reaction H2* + Cl* → HCl* + H* on Ir(111) precovered with 7.8 Cl per nm², slab area 1.03 × 10⁻¹⁴ cm² per cell; optB88-vdW//rev-vdW-DF2 (remark: the same calculation in rev-vdW-DF2 missed its lab check on clean surfaces' barriers; the layer rearranges into a higher form than its reference, and a lower one may exist; the search may have missed a lower arrangement of the layer; it binds differently on the clean surface; the clean surface's value is doubtful); energy of the transition state less that on the clean surface, both relative to the gas: 0.86 eV